Calculated properties

[r2SCAN] Ga1 Mg3 Sn2 (Cmmm): Bader partial charge averaged over Mg sites = 1.48 e, Bader partial charge averaged over Ga sites = -1.09 e, Bader partial charge averaged over Sn sites = -1.68 e
[r2SCAN] Ti6AuGa5 (Immm): Bader partial charge averaged over Ti sites = 1.02 e, Bader partial charge averaged over Au sites = -1.70 e, Bader partial charge averaged over Ga sites = -0.89 e
[r2SCAN] Al4 Pd4 Sc3 (Immm): Bader partial charge averaged over Sc sites = 1.60 e, Bader partial charge averaged over Pd sites = -2.67 e, Bader partial charge averaged over Al sites = 1.47 e
[r2SCAN+U] F5 Mn1 Yb1 (C2/c): Bader partial charge averaged over Yb sites = 2.27 e, Bader partial charge averaged over Mn sites = 1.74 e, Bader partial charge averaged over F sites = -0.80 e
[r2SCAN+rVV10] Al1 In1 Se3 Te1 Zn1 (P1): Bader partial charge averaged over Zn sites = 0.76 e, Bader partial charge averaged over In sites = 1.05 e, Bader partial charge averaged over Al sites = 2.16 e, Bader partial charge averaged over Te sites = -0.81 e, Bader partial charge averaged over Se sites = -1.05 e
[r2SCAN] tetragonal perovskite SrZrO₃: Bader partial charge averaged over Sr sites = 1.62 e, Bader partial charge averaged over Zr sites = 2.65 e, Bader partial charge averaged over O sites = -1.42 e
[r2SCAN] Al1 La4 O1 Sn1 (Cmcm): Bader partial charge averaged over La sites = 1.29 e, Bader partial charge averaged over Al sites = -1.75 e, Bader partial charge averaged over Sn sites = -1.98 e, Bader partial charge averaged over O sites = -1.44 e
[r2SCAN] MgHf2Ga2 (P4/mbm): Bader partial charge averaged over Mg sites = 1.52 e, Bader partial charge averaged over Hf sites = 1.12 e, Bader partial charge averaged over Ga sites = -1.88 e
[r2SCAN] Cu2 Ni7 Y3 (R3̄m): Bader partial charge averaged over Y sites = 1.58 e, Bader partial charge averaged over Ni sites = -0.59 e, Bader partial charge averaged over Cu sites = -0.31 e
[r2SCAN] Co2 Ir1 Ni2 (C2/m): Bader partial charge averaged over Co sites = 0.29 e, Bader partial charge averaged over Ni sites = 0.05 e, Bader partial charge averaged over Ir sites = -0.69 e
[r2SCAN] In1 Ni2 Si4 Y4 (C2/m): Bader partial charge averaged over Y sites = 1.60 e, Bader partial charge averaged over Ni sites = -0.78 e, Bader partial charge averaged over In sites = -0.65 e, Bader partial charge averaged over Si sites = -1.04 e
[r2SCAN] DyFeC2 (Amm2): Bader partial charge averaged over Dy sites = 1.76 e, Bader partial charge averaged over Fe sites = 0.41 e, Bader partial charge averaged over C sites = -1.09 e